Simulation summary

At the r²SCAN on PBEsol geometries level, antisite mixing between the sublattices of Al-Sc compound Al3Sc (space group Pm-3m, #221) (long-range order parameter 0.90, where 1 is ordered and 0 random) shows a rough share of the projected density of states at the Fermi level (on Sc) of 72 % and a rough share of the projected density of states at the Fermi level (on Al) of 28 %.
According to r²SCAN on PBEsol geometries, Ta lattice sites left vacant at random in Al-Ta compound Al3Ta (space group I4/mmm, #139) (D022 structure, 6.2 per 100 lattice sites, or 25% of the Ta sites) has a rough share of the projected density of states at the Fermi level (on Ta) of 72 % and a rough share of the projected density of states at the Fermi level (on Al) of 28 %.
According to r²SCAN on PBEsol geometries, randomly distributed Si_Co substitutional defects in cobalt silicide CoSi2 (space group Fm-3m, #225) (12.1 per 100 lattice sites, or 36% of the Co sites) (remark: a cell changed shape, which a film might not allow) has a rough share of the projected density of states at the Fermi level (on Co) of 56 % and a rough share of the projected density of states at the Fermi level (on Si) of 44 %.
According to r²SCAN on PBEsol geometries, antisite mixing between the sublattices of tungsten silicide W5Si3 (space group I4/mcm, #140) (long-range order parameter 0.76, where 1 is ordered and 0 random) has a rough share of the projected density of states at the Fermi level (on Si) of 4 % and a rough share of the projected density of states at the Fermi level (on W) of 96 %.